Calculated properties

r2SCAN+rVV10 predicts that CdHg2Se2S (space group Imm2) has a bulk modulus B of 56 GPa.